Calculated properties

Formula & Space group & Functional & Remark & Result \\
\hline
tetragonal HfO$_{4}$V$_{2}$ & I4$_{1}$/amd & PET-OMat-S (machine-learned potential) & without LO-TO splitting & highest zone-center phonon frequency 642 cm-1 \\
MgZn4SSe4 & R3m & PET-OMat-S (machine-learned potential) & - & formation energy -0.82 eV/atom \\